Formula  System  Theory  Remark  Result
amorphous mixed oxide of indium, gallium and zinc in the atomic proportions 4:2:3  Ga atom (bonded to 4 O; 3.22 Å from the defect) at interstitial H (charge -1; as a hydroxyl; nearest metals Zn at 2.3 Å, Ga at 2.5 Å, Zn at 2.6 Å, In at 2.8 Å and Zn at 2.9 Å)  HSE06 on r²SCAN geometries  such values missed their lab check; a learned potential made the glass; it may ionize in a larger cell; metals trap two of the electrons, and in HSE06 such forms are almost never as stable as charge +1; includes a lasting rearrangement of the glass  C_Q(⁷¹Ga) 10.3 MHz
amorphous mixed oxide of indium, gallium and zinc in the atomic proportions 10:1:1  Ga atom (neighbours O at 1.79, 1.84 and 1.85 Å; H at 1.63 Å; nearest metal In at 3.11 Å; 1.63 Å from the defect) at an O vacancy holding one H (charge +1; as H on metal; the missing O was bonded to 2 In and 1 Ga; nearest metals Ga at 2.0 Å, In at 2.4 Å, In at 2.7 Å, In at 3.1 Å and In at 3.3 Å)  r²SCAN  such values missed their lab check; a learned potential made the glass; the sign means little, as η is near 1  C_Q(⁷¹Ga) 8.6 MHz; asymmetry parameter of the nuclear quadrupole interaction 0.92
amorphous mixed oxide of indium, gallium and zinc in the atomic proportions 3:2:1  Ga atom (bonded to 4 O; 3.10 Å from the defect) at interstitial H (charge -1; as a hydroxyl; nearest metals Ga at 2.4 Å, In at 2.8 Å, In at 2.9 Å, In at 3.1 Å and Ga at 3.1 Å)  HSE06 on r²SCAN geometries  such values missed their lab check; a learned potential made the glass; metals trap two of the electrons, and in HSE06 such forms are almost never as stable as charge +1; includes a lasting rearrangement of the glass  C_Q(⁷¹Ga) 25.0 MHz
amorphous mixed oxide of indium, gallium and zinc in the atomic proportions 2:1:2  Ga atom (bonded to 4 O; 2.49 Å from the defect) at interstitial H (charge -1; as H on metal; nearest metals Zn at 1.6 Å, In at 2.1 Å, Zn at 2.5 Å, Ga at 2.5 Å and Zn at 3.2 Å)  r²SCAN  such values missed their lab check; a learned potential made the glass; usually not the lowest form at this charge; includes a lasting rearrangement of the glass  C_Q(⁷¹Ga) -22.7 MHz; asymmetry parameter of the nuclear quadrupole interaction 0.74
amorphous mixed oxide of indium, gallium and zinc in the atomic proportions 1:1:2  Ga atom (bonded to 4 O; 2.80 Å from the defect) at an O vacancy (charge +2; the missing O was bonded to 1 In, 1 Ga and 2 Zn; nearest metals Zn at 2.4 Å, In at 2.4 Å, Zn at 2.6 Å, Ga at 2.8 Å and Ga at 3.6 Å)  r²SCAN  such values missed their lab check; a learned potential made the glass; includes a lasting rearrangement of the glass  C_Q(⁷¹Ga) 28.8 MHz; asymmetry parameter of the nuclear quadrupole interaction 0.41
amorphous In-Ga-Zn oxide (In:Ga:Zn = 3:1:2)  Ga atom (bonded to 4 O; 2.59 Å from the defect) at an O vacancy (charge +2; the missing O was bonded to 2 In and 1 Ga; nearest metals In at 2.3 Å, In at 2.4 Å, Ga at 2.6 Å, Zn at 3.4 Å and Ga at 3.5 Å)  r²SCAN  such values missed their lab check; a learned potential made the glass  C_Q(⁷¹Ga) -18.9 MHz; asymmetry parameter of the nuclear quadrupole interaction 0.88
InGaZnO$_4$ (amorphous)  Ga atom (bonded to 4 O; 3.95 Å from the defect) at an O vacancy holding two H (charge 0; as two H on metals; the missing O was bonded to 1 Ga and 2 Zn; nearest metals Zn at 1.5 Å, Zn at 2.7 Å, Zn at 2.8 Å, Zn at 3.5 Å and Ga at 3.5 Å)  r²SCAN  such values missed their lab check; a learned potential made the glass; the structure isn't a minimum in HSE06; includes a lasting rearrangement of the glass  C_Q(⁷¹Ga) -14.9 MHz; asymmetry parameter of the nuclear quadrupole interaction 0.76
amorphous mixed oxide of indium, gallium and zinc in the atomic proportions 1:1:4  Ga atom (bonded to 4 O at 1.82 to 1.88 Å) (the higher in coupling of 2 such), quenched structure 4, no defects  LAK on r²SCAN geometries  such values missed their lab check; a learned potential made the glass  C_Q(⁷¹Ga) 13.2 MHz
amorphous Ga-Zn oxide (Ga:Zn = 1:5)  Ga atom (bonded to 4 O; 3.31 Å from the defect) at an O vacancy (charge 0; the missing O was bonded to 4 Zn; nearest metals Zn at 1.4 Å, Zn at 1.9 Å, Zn at 1.9 Å, Ga at 3.3 Å and Zn at 3.5 Å)  r²SCAN  such values missed their lab check; a learned potential made the glass; the sign means little, as η is near 1  C_Q(⁷¹Ga) -16.9 MHz; asymmetry parameter of the nuclear quadrupole interaction 0.99
a-In-Ga-O (cation ratio In:Ga = 2:1)  Ga atom (bonded to 4 O; to 5 O without the defect; 2.51 Å from the defect) at an O vacancy holding one H (charge -1; as H on metal; the missing O was bonded to 3 In and 1 Ga; nearest metals In at 1.7 Å, Ga at 2.2 Å, In at 2.2 Å, Ga at 2.5 Å and Ga at 3.5 Å)  LAK on r²SCAN geometries  such values missed their lab check; a learned potential made the glass; metals trap two of the electrons, and in HSE06 such forms are almost never as stable as charge +1  C_Q(⁷¹Ga) -25.1 MHz
Ga$_2$O$_3$ (amorphous)  Ga atom (bonded to 5 O; to 4 O without the defect; 3.77 Å from the defect) at an O vacancy holding one H (charge +1; as H on metal; the missing O was bonded to 3 Ga; nearest metals Ga at 1.7 Å, Ga at 1.9 Å, Ga at 2.1 Å, Ga at 3.3 Å and Ga at 3.4 Å)  HSE06 on r²SCAN geometries  such values missed their lab check; a learned potential made the glass  C_Q(⁷¹Ga) 8.1 MHz
amorphous Ga-Zn oxide (Ga:Zn = 1:1)  Ga atom (bonded to 5 O; 3.85 Å from the defect) at an O vacancy holding two H (charge +2; as one H on metal and a hydroxyl; the missing O was bonded to 2 Ga and 2 Zn; nearest metals Ga at 1.8 Å, Zn at 2.6 Å, Zn at 2.9 Å, Ga at 3.0 Å and Zn at 3.1 Å)  HSE06 on r²SCAN geometries  such values missed their lab check; a learned potential made the glass; the sign means little, as η is near 1  C_Q(⁷¹Ga) 9.7 MHz
amorphous mixed oxide of indium, gallium and zinc in the atomic proportions 1:3:2  Ga atom (bonded to 4 O; 3.50 Å from the defect) at an O vacancy holding one H (charge -1; as H on metal; the missing O was bonded to 2 In and 1 Ga; nearest metals In at 1.4 Å, In at 1.8 Å, Ga at 2.3 Å, Zn at 3.4 Å and Zn at 3.4 Å)  HSE06 on r²SCAN geometries  such values missed their lab check; a learned potential made the glass; metals trap two of the electrons, and in HSE06 such forms are almost never as stable as charge +1  C_Q(⁷¹Ga) -15.5 MHz
amorphous mixed oxide of indium, gallium and zinc in the atomic proportions 2:3:1  Ga atom (bonded to 4 O at 1.89 Å), quenched structure 1, no defects  HSE06 on r²SCAN geometries  such values missed their lab check; a learned potential made the glass  C_Q(⁷¹Ga) -21.5 MHz
amorphous In-Ga-Zn oxide (In:Ga:Zn = 3:1:1)  Ga atom (bonded to 5 O; 3.96 Å from the defect) at an O vacancy holding two H (charge +2; as one H on metal and a hydroxyl; the missing O was bonded to 3 In; nearest metals In at 1.8 Å, In at 2.5 Å, In at 2.7 Å, Zn at 3.3 Å and In at 3.5 Å)  HSE06 on r²SCAN geometries  such values missed their lab check; a learned potential made the glass  C_Q(⁷¹Ga) 12.9 MHz
amorphous mixed oxide of indium, gallium and zinc in the atomic proportions 1:4:1  Ga atom (bonded to 4 O; 3.92 Å from the defect) at an O vacancy holding one H (charge -1; as H on metal; the missing O was bonded to 1 In and 2 Ga; nearest metals Ga at 1.4 Å, In at 1.9 Å, Ga at 2.1 Å, In at 3.4 Å and Ga at 3.5 Å)  LAK on r²SCAN geometries  such values missed their lab check; a learned potential made the glass; metals trap two of the electrons, and in HSE06 such forms are almost never as stable as charge +1  C_Q(⁷¹Ga) 13.7 MHz
amorphous In-Ga-Zn oxide (In:Ga:Zn = 2:2:1)  Ga atom (bonded to 4 O; 3.08 Å from the defect) at interstitial H (charge -1; as H on metal; nearest metals Zn at 1.7 Å, Ga at 1.7 Å, Ga at 3.1 Å, Ga at 3.4 Å and Zn at 3.5 Å)  HSE06 on r²SCAN geometries  such values missed their lab check; a learned potential made the glass; usually not the lowest form at this charge  C_Q(⁷¹Ga) 13.5 MHz
a-In-Ga-O (cation ratio In:Ga = 1:2)  Ga atom (bonded to 5 O; 3.68 Å from the defect) at interstitial H (charge -1; as a hydroxyl; nearest metals In at 2.6 Å, In at 2.7 Å, Ga at 2.9 Å, Ga at 3.0 Å and Ga at 3.2 Å)  HSE06 on r²SCAN geometries  such values missed their lab check; a learned potential made the glass; metals trap two of the electrons, and in HSE06 such forms are almost never as stable as charge +1; includes a lasting rearrangement of the glass  C_Q(⁷¹Ga) 15.5 MHz
a-Ga-Zn-O (cation ratio Ga:Zn = 5:1)  Ga atom (bonded to 4 O; 3.09 Å from the defect) at an O vacancy (charge +2; the missing O was bonded to 2 Ga and 1 Zn; nearest metals Ga at 2.0 Å, Zn at 2.4 Å, Ga at 2.9 Å, Ga at 3.0 Å and Ga at 3.1 Å)  r²SCAN  such values missed their lab check; a learned potential made the glass; includes a lasting rearrangement of the glass  C_Q(⁷¹Ga) 18.6 MHz; asymmetry parameter of the nuclear quadrupole interaction 0.39
a-In-Ga-O (cation ratio In:Ga = 1:5)  Ga atom (bonded to 5 O; 3.05 Å from the defect) at an O vacancy holding two H (charge +2; as one H on metal and a hydroxyl; the missing O was bonded to 1 In and 3 Ga; nearest metals Ga at 1.9 Å, Ga at 2.2 Å, Ga at 2.3 Å, In at 2.5 Å and Ga at 3.6 Å)  HSE06 on r²SCAN geometries  such values missed their lab check; a learned potential made the glass; the sign means little, as η is near 1  C_Q(⁷¹Ga) 17.2 MHz
amorphous mixed oxide of indium, gallium and zinc in the atomic proportions 2:1:1  Ga atom (bonded to 4 O; 3.97 Å from the defect) at an O vacancy holding two H (charge +2; as one H on metal and a hydroxyl; the missing O was bonded to 1 In, 1 Ga and 1 Zn; nearest metals Ga at 1.8 Å, Zn at 2.1 Å, In at 2.1 Å, Ga at 3.0 Å and Zn at 3.6 Å)  r²SCAN  such values missed their lab check; a learned potential made the glass; includes a lasting rearrangement of the glass; the sign means little, as η is near 1  C_Q(⁷¹Ga) 18.8 MHz; asymmetry parameter of the nuclear quadrupole interaction 0.97
amorphous mixed oxide of indium, gallium and zinc in the atomic proportions 1:3:6  Ga atom (bonded to 5 O at 1.83 to 2.05 Å), quenched structure 4, no defects  LAK on r²SCAN geometries  such values missed their lab check; a learned potential made the glass; the sign means little, as η is near 1  C_Q(⁷¹Ga) -16.5 MHz
a-In-Ga-O (cation ratio In:Ga = 3:1)  Ga atom (bonded to 4 O; 3.54 Å from the defect) at interstitial H (charge -1; as H on metal; nearest metals Ga at 1.5 Å, Ga at 3.0 Å, In at 3.0 Å, Ga at 3.1 Å and Ga at 3.2 Å)  HSE06 on r²SCAN geometries  such values missed their lab check; a learned potential made the glass; usually not the lowest form at this charge  C_Q(⁷¹Ga) 15.7 MHz